{"formula": "silicon (110) passivated with hydrogen except at the sites involved", "case": "reaction SiCl3* + H* → SiCl2* + HCl(g) (elimination from an adsorbed fragment; the group's Cl leaves with the other site's H, and its Si atom bonds to that site) at two bonded surface atoms (Si-SiCl3 and Si-H), simulation cell of area 1.25 nm²", "xc": "r²SCAN+rVV10", "μ_z(TS) − μ_z(initial surface) per cell with z pointing out of the surface [e Å]": -0.30, "TS partial charge on the reacting H atom (Hirshfeld partitioning) [e]": -0.03, "TS partial charge on the reacting Cl atom (Hirshfeld partitioning) [e]": -0.26, "outward dipole moment change Δμ per cell after the reaction step, relative to the surface before it, excluding any gas-phase product [e Å]": 0.04}
{"formula": "amorphous In-Zn oxide (In:Zn = 1:3)", "case": "O atom (bonded to 4 Zn; 3.94 Å from the defect) at interstitial H (charge +1; as a hydroxyl; nearest metals Zn at 2.4 Å, Zn at 2.5 Å, Zn at 2.5 Å, Zn at 2.5 Å and In at 2.6 Å)", "xc": "r2SCAN meta-GGA", "remark": "such values missed their lab check; a learned potential made the glass", "¹⁷O quadrupolar coupling constant C_Q [MHz]": -2.07, "quadrupole asymmetry parameter η": 0.43}
{"formula": "ordered Hf₀.₅Zr₀.₅O₂", "sg": "P1̄", "case": "Cr on the Zr site, alloy with an ordered atomic arrangement", "xc": "DD-RSH-CAM", "remark": "less sure for a partly filled d or f shell; this method missed its lab check", "charge-state transition level (1+/0) referenced to the VBM [eV]": 0.70, "donor ionization energy (1+/0) [eV]": 5.82, "acceptor ionization energy (0/1-) [eV]": 1.45, "charge-state transition level (0/1-) under the CBM [eV]": 5.07, "charge-state transition level (1-/2-) referenced to the VBM [eV]": 5.00, "charge-state transition level (1-/2-) under the CBM [eV]": 1.52}
{"formula": "calcium fluoride", "sg": "Fm3̄m", "case": "CaF2 prototype, tensile axis ∥ [110], all other σ_ij = 0", "xc": "r2SCAN meta-GGA", "remark": "past the first instability in r2SCAN", "min. phonon freq. (12.5% tensile strain, small-supercell q-points, excl. Γ acoustic modes, imaginary if < 0) [THz]": -1.43, "min. phonon freq. (20% tensile strain, small-supercell q-points, excl. Γ acoustic modes, imaginary if < 0) [THz]": -3.76}
{"formula": "the reaction Ta(CH3O)3* → Ta(CH3O)2* + CH3O* on Si-terminated TaSi2(10-12)", "xc": "optB88-vdW//rev-vdW-DF2", "remark": "this method puts whole depositions too far uphill; the surface itself rearranges", "energy change of the surface reaction, each species adsorbed on its own [eV]": -0.24}
{"formula": "clean W(110)", "case": "reaction [C3H7O]* + HfCl4 → Cl* + [C3H7O]HfCl3 at a full inhibitor layer of isopropanol (bound by iPrOH → C3H7O* + ½ H2; 4.0 per nm²), 1.48 nm² supercell, gas pressure 10 Pa", "xc": "transition-state theory on optB88-vdW//r²SCAN+rVV10", "remark": "not checked against measurements; a higher saddle may lie on the way; an unconfirmed saddle; the separated products may be too high; with estimated vibrations", "log10 of the site-normalised net rate (s⁻¹) at 150 °C, parallel reactions not considered": -11.1, "log10 of the site-normalised net rate (s⁻¹) at 250 °C, parallel reactions not considered": -9.2, "log10 of the site-normalised net rate (s⁻¹) at 350 °C, parallel reactions not considered": -7.8}
{"formula": "monoclinic HfO2", "sg": "P21/c", "case": "interstitial Ru", "xc": "DD-RSH-CAM", "remark": "a lower state may be missing; the carriers may be the host's own; a charge may not be stable; this method missed its lab check", "most positive thermodynamically stable charge state [e]": 5}
{"formula": "N in place of O at the 180° domain wall on (100) in tetragonal PbTiO3", "case": "with a and b clamped to SrTiO3, charge -1, defect at (0.5, 0.5, 0) of the non-polar parent's cell, one defect per 65 Å² of wall, wall moving held flat", "xc": "r²SCAN on r²SCAN+rVV10 geometries", "remark": "not checked against measurements", "activation energy for motion of an equal area of pristine domain wall [eV]": 0.331}
{"formula": "the second transition state in the aqueous cleavage of the Ge-N bond of Ge(OH)3-NHGe(OH)3 (a cluster model of the oxidised surface of a nitride of Ge) by acid hydrolysis with H3O⁺", "case": "3 further explicit waters, etchant at 1 mol/L, associative path; at this point: Ge-N breaks and H transfer", "xc": "ωB97M-V/SMD//B3LYP-D4", "WBI(Ge–N_leaving)": 0.08, "IAO-derived charge of the germanium center [e]": 1.78, "IAO charge q(N) of the leaving atom [e]": -0.96}
{"formula": "an O vacancy with added F near the interface of amorphous SiO2 on amorphous InGaZnO4", "case": "2.2 Å into the amorphous InGaZnO4 from interface 1", "xc": "HISS", "remark": "one site in one model; not checked against measurements", "binding energy of F relative to a free F atom (positive if bound), charge state +1 before and after binding [eV]": 6.26, "dissociation energy for release of a free F atom, E_F = E_CBM of a-InGaZnO₄ [eV]": 5.05}
{"formula": "process Ta(GeH₃)Cl₄(g) + e⁻ → Ta(GeH₃)Cl₃(g) + Cl⁺(g) + 2e⁻", "xc": "PBE0-D3(BJ)//ωB97X-D3(BJ)", "remark": "not checked against measurements", "0 K thermochemical threshold energy [eV]": 16.84}
{"formula": "a-TiO₂ (4.1 OH/nm²)", "case": "reaction Ru(tmm)(CO)3 → Ru(tmm)(CO)2* + CO (Ru(tmm)(CO)3 = tricarbonyl(trimethylenemethane)ruthenium) at a full inhibitor layer of 3-hexyne (bound by hexyne + H* → C6H11*; 2.7 per nm²), 1.46 nm² supercell, gas pressure 10 Pa", "xc": "transition-state theory on rev-vdW-DF2//r²SCAN+rVV10", "remark": "not checked against measurements; no saddle was found; one patch of a glass that a learned potential made; the products lie above the transition state; with estimated vibrations", "log10 γ (γ = reaction probability per collision) at 250 °C": -24.6}
{"formula": "diamond (carbon)", "case": "substitutional Co impurity, charge state +1", "xc": "r2SCAN meta-GGA", "off-centre shift of cobalt relative to the lattice site [angstrom]": 0.01}
{"formula": "an O vacancy near the interface of amorphous Al2O3 on β-Ga2O3(-201)", "case": "1.0 Å into the amorphous Al2O3 from interface 2, at a site bonded to 3 Al", "xc": "TASK", "remark": "one site in one model; a metastable level in HSE06; the same calculation in HSE06 missed its lab check", "charge transition level (CTL) +1/0 with the β-Ga₂O₃ VBM set to zero [eV]": 3.53}
{"formula": "the gas-phase ion-pair formation e⁻ + 1-C4H8 → allyl⁺ + CH3⁻ + e⁻", "case": "parent molecule: 1-butene, allyl: allyl radical", "xc": "CCSD(T)//ωB97X-D3(BJ)", "remark": "not checked against measurements", "0 K thermochemical threshold energy [eV]": 11.20}
{"formula": "Ta(CH₃O)₂N on N-terminated ε-TaN(101̄1)", "xc": "rev-vdW-DF2", "nearest surface N distance from adsorbate Ta [angstrom]": 2.24, "shortest bond from adsorbate Ta to surface Ta [angstrom]": 2.74, "nearest surface Ta distance from adsorbate O [angstrom]": 2.12, "nearest surface Ta distance from adsorbate N [angstrom]": 2.04, "maximum Ta-O bond length within the adsorbate [angstrom]": 2.09, "maximum C-O bond length within the adsorbate [angstrom]": 1.44}
{"formula": "gas-phase reaction SiH2I2 → SiH2I + I", "xc": "PBE0-D3(BJ)", "Si-I bond length to the leaving ligand in the reactant [angstrom]": 2.431, "total WMBO to the leaving ligand": 1.00, "relaxed bond stiffness (inverse compliance) of the bond being cleaved [N/m]": 188, "Bader charge of the leaving ligand in the reactant [e]": -0.59, "electronic dissociation energy to frozen fragments [kJ mol⁻¹]": 329}
{"formula": "α-cristobalite SiO₂(101) slab with single (Q3) silanols at a coverage of 4.9 nm⁻²", "case": "Al atom (bonded to 3 C, and to O of the surface) of intact adsorbed AlEt3, coverage = 0.61/nm2", "xc": "HSE06 ΔSCF on r²SCAN+rVV10 geometries", "remark": "its lab check passed, but had no case like this; its calibration, in a metal, may not carry over", "binding energy E_b of the aluminum 2p3/2 level with respect to the vacuum level of the surface without adsorbates (calibrated to one measured line) [eV]": 77.48}
{"formula": "amorphous Ta₂O₅ with one added Mg atom", "case": "defect charge +2, ensemble average over cells", "xc": "r2SCAN meta-GGA", "remark": "not checked against measurements; a learned potential made the glass", "overall barrier to travel 10 Å from the most stable position [eV]": 1.73}
{"formula": "reaction TiI4* + Si* → TiI3* + SiI* on Si/Ti-terminated C54-TiSi2(131) (axes a < b < c)", "xc": "harmonic transition-state theory on optB88-vdW//rev-vdW-DF2", "remark": "the same calculation in rev-vdW-DF2 missed its lab check on barriers; the surface itself rearranges; close to its periodic image, so may depend on the cell's size", "log10 of the reverse rate coefficient in s⁻¹ per surface site at 300 °C, for unit coverages of the reacting species": 7.0}
{"formula": "wurtzite ZnO", "sg": "P63mc", "case": "As on O's site, charge 0, spin 1/2, about Cs symmetry, nucleus: Zn with 3 O at 1.95 to 1.97 Å and 1 As at 2.33 Å, 2.33 Å from the atom with the most spin, mean of 2 alike", "xc": "DD-PBE0 on HSE06 geometries", "remark": "the isotropic part lacks core polarization", "isotropic part of the zinc-67 hyperfine coupling [MHz]": 13.4, "Zn-67 anisotropic HFCC A_dip (A∥ = A_iso + 2A_dip) [MHz]": 4.72}
{"formula": "LaPd₂Ga₃", "sg": "P6/mmm", "case": "r2SCAN lattice parameters and atomic positions", "xc": "HSE06 hybrid DFT", "G/A (ballistic) across (0001) [×10¹⁵ S/m²]": 0.430, "G/A (ballistic) across (101̄0) [×10¹⁵ S/m²]": 0.620, "G/A (ballistic) across (112̄0) [×10¹⁵ S/m²]": 0.637, "G/A (ballistic) across (101̄1) [×10¹⁵ S/m²]": 0.588}
{"formula": "HF-assisted hydrolysis of the Si–O bond in the SiO₂ cluster model SiF₃-OSi(OH)₃ in aqueous solution", "case": "3 additional explicit water molecules, 1 M etchant, associative mechanism", "xc": "ωB97M-V/C-PCM//B3LYP-D4", "remark": "this method missed its lab check; in ωB97M-V/SMD it lies below a neighboring minimum, so is no barrier from that side", "Gibbs free energy of TS2 (2 H transfers) relative to the separated reactants at 25 °C [kJ mol⁻¹]": 28.9, "TS3 free energy referenced to the free reactants (H transfer, 25 °C) [kJ mol⁻¹]": 43.9}
{"formula": "amorphous InGaZnO4", "case": "O atom (neighbours Zn at 1.91 Å (which has 4 O), In at 2.05 Å (5 O), In at 2.07 Å (6 O), Zn at 2.44 Å (4 O); 2.58 Å from the defect) at an O vacancy holding two H (charge 0; as two H on metals; the missing O was bonded to 2 In, 1 Ga and 1 Zn; nearest metals Ga at 2.1 Å, In at 2.2 Å, Zn at 2.3 Å, In at 2.5 Å and Zn at 3.2 Å)", "xc": "LAK on r²SCAN geometries", "remark": "such values missed their lab check; a learned potential made the glass", "¹⁷O quadrupolar coupling constant C_Q [MHz]": 4.33, "quadrupole asymmetry parameter η": 0.63}
{"formula": "amorphous phase of In-Ga-Zn-O with 1:3:2 cation stoichiometry", "case": "O atom (bonded to 3 Ga; 2.71 Å from the defect) at interstitial H (charge +1; as a hydroxyl; nearest metals Ga at 2.4 Å, Zn at 2.5 Å, Ga at 2.9 Å, In at 3.0 Å and In at 3.0 Å)", "xc": "HSE06 on r²SCAN geometries", "remark": "such values missed their lab check; a learned potential made the glass", "¹⁷O quadrupolar coupling constant C_Q [MHz]": 6.27}
{"formula": "amorphous Al2SiO5", "case": "reaction Si-O + NH3 → Si-NH2 + H-O of one molecule with one Si-O bond, at one 1.57 Å bond picked for a low transition state, with the attacked Si bonded to 4 O, and the leaving O to 1 Si and 1 Al at an angle of 147° to the bond", "xc": "transition-state theory on r²SCAN+rVV10", "remark": "not checked against measurements; a learned potential made the glass; other bonds change too; includes the molecule's move from another atom, where it may react more easily; the attacked bond doesn't fully break; no tunnelling or back reaction", "pre-exponential factor including the ZPE term at 25 °C (log10 of the value in s⁻¹)": 14.0, "pre-exponential factor including the ZPE term at 400 °C (log10 of the value in s⁻¹)": 13.3, "pre-exponential factor including the ZPE term at 900 °C (log10 of the value in s⁻¹)": 13.1}
{"formula": "first intermediate in the aqueous cleavage of the Si-Si bond of SiH(SiH3)2-SiH3 (a cluster model of silicon) by water (helped by F⁻)", "case": "3 further explicit waters, etchant at 1 mol/L, associative path; at this point: adduct", "xc": "B3LYP-D4/C-PCM", "silicon–silicon separation along the bond to the leaving group [angstrom]": 2.343, "Si–O bond distance (new bond) [angstrom]": 1.871, "angle θ between the newly formed bond and the bond to the leaving group (LG) [°]": 96}
{"formula": "amorphous In-Ga-Zn oxide (In:Ga:Zn = 3:1:2)", "case": "In atom (bonded to 5 O at 2.02 to 2.30 Å), defect-free, quenched sample 1", "xc": "LAK on r²SCAN geometries", "remark": "such values missed their lab check, which had only other elements; a learned potential made the glass", "nuclear quadrupole interaction constant C_Q(¹¹⁵In) [MHz]": -251}
{"formula": "SiClF* → SiCl* + F* on Si/Ti-terminated Ti₅Si₃(0001)", "xc": "harmonic transition-state theory on optB88-vdW//rev-vdW-DF2", "remark": "the same calculation in rev-vdW-DF2 missed its lab check on barriers; the program warned about an electronic state; the barrier may be too low, as DFT didn't follow the whole path", "200 °C forward rate constant, log10(k/s⁻¹)": 9.4, "300 °C forward rate constant, log10(k/s⁻¹)": 10.0, "400 °C forward rate constant, log10(k/s⁻¹)": 10.5, "log10 of the reverse rate coefficient in s⁻¹ per surface site at 300 °C, for unit coverages of the reacting species": 4.0}
{"formula": "initially bare bixbyite Y2O3(111), after adsorbing 6.2 HF per nm²", "case": "removal of one surface atom as YF3(g), 1.94 nm² cell", "xc": "rev-vdW-DF2//r²SCAN+rVV10", "remark": "not checked against measurements; a rebuilt layer, which a real surface needn't reach; an upper bound", "lowest removal energy found among the sites, with any ligands supplied by the surface [eV]": 6.16}
{"formula": "aqueous cleavage of the Si-O bond of Si(OH)2-O in the ring Si(OH)2O(Si(OH)2O) (a cluster model of strained SiO2) by acid hydrolysis with H3O⁺", "case": "with 3 extra explicit water molecules and 1 M etchant, via an associative route other than the lowest route identified", "xc": "ωB97M-V/SMD//B3LYP-D4", "remark": "this method missed its lab check; probably too high, as the hydronium must stay beside the bond", "largest free energy barrier at 25 °C measured from the reactants or any preceding minimum [kJ mol⁻¹]": 60.7}
{"formula": "single Sb atom on free-standing monolayer 1H-MoS₂ with a V_MoS6 vacancy complex (one Mo and its six S neighbours missing)", "case": "adsorbed state, relaxed", "xc": "r²SCAN+rVV10", "remark": "this method missed its lab check", "out-of-plane distance from the center plane of the sheet [angstrom]": 0.01}